SnCdSe<sub>2</sub> (tin cadmium selenide) [P-6m2], fixed SnHgSe<sub>2</sub> cell; rev-vdW-DF2 (remark: doubtful); D(E) averaged from about 0.2 eV below to about 0.2 eV above E<sub>F</sub>: 0.049 states/eV per atom
SnSbCl [P3m1], pressure: 4 GPa; PBE+D3(BJ) (remark: doubtful); D(E) averaged from about 0.2 eV below to about 0.2 eV above E<sub>F</sub>: 0.297 states/eV per atom